* FeTaSe4, 2D form: DFT-PBE lattice parameter a 3.424 Å, unit-cell edge length b 5.661 Å, average distance from each atom to its closest neighbor 2.456 Å, thickness between the outermost atoms 3.357 Å